Calculated properties

compound	symmetry	system	theory	remark	result
InHf2N3	P-3m1	-	HSE06	-	calculated band-gap energy 0.72 eV
ordered Sr₀.₅Ca₀.₅I₂	P2/c	-	r²SCAN+rVV10	-	calculated band-gap energy 4.22 eV
Cs₂Mg₂₄Te₂₅	I-4m2	-	r²SCAN+rVV10	-	average surface energy γ_avg of the Wulff particle 0.29 J/m^2; dominant facet family's share of the equilibrium crystal shape (ECS) area 56 %; Wulff shape flatness 2.62; elongation of the equilibrium crystal shape 1; equilibrium morphology sphericity 0.73; E_form (5 nm NP) -0.935 eV/atom
antiperovskite Mg₃AsN	Pm-3m	vacancy: N	r²SCAN, with the LDA for the positron, unrelaxed	-	nitrogen vacancy positron lifetime 170 ps
Ba₅Zn₃O	P4/mmm	-	r²SCAN+rVV10	-	E_f -0.69 eV/atom
HfSe₂Cl₂	C2/m	-	r²SCAN+rVV10	-	calculated band-gap energy 1.01 eV
InSb₃O₆(PO₄)₂	R-3m	-	r²SCAN+rVV10	-	D_calc 4.86 g/cm3; ΔE vs. competing phases 24 meV per atom; E_coh per atom 4.81 eV/atom
TaNi	Pmma	-	r2SCAN	-	D_calc 14.14 g/cm3; ΔE vs. competing phases 147 meV per atom; E_coh per atom 6.45 eV/atom; density of states at the Fermi energy 0.75 per eV per atom
MgZr3CN3	Pm-3m	dilute Cu solute	r2SCAN	-	solution energy of Cu relative to its pure element 2.41 eV; enthalpy of solution of Cu at saturation 2.41 eV; Cu impurity relaxation volume Ω_rel 0.1 Å^3; enthalpy of solution at saturation relative to that from the pure element 0.00 eV
Ba₂WO₃F₄	Cc	(110) surface	r²SCAN+rVV10	-	surface energy σ 0.61 J/m^2
AcNi₅	P6/mmm	-	r2SCAN	-	largest atomic magnetic moment 0.50 Bohr magnetons; saturation magnetization 0.25 T; magnitude of the spin polarization at the Fermi level 56 %; energy change from FM to the most stable non-FM ordering 25 meV per magnetic atom
Zr15Ag2Hg2Sb	R-3c	-	r²SCAN+rVV10	-	magnetic moment per atom 0.00 μB per atom
Ti₅Sn₁₇Sb₂O₄₈	C2	-	r²SCANh	-	calculated band-gap energy 0.49 eV
SmPaO₄	Fd-3m	-	HSE06	4f levels left out	calculated lowest direct bandgap 4.51 eV
Ti₃Ru₄Sb₂	R3m	-	r2SCAN	-	rigidity modulus 97 GPa; modulus of elasticity 251 GPa
BaCu₆Al₅	I-42d	-	r2SCAN	-	compression modulus 98 GPa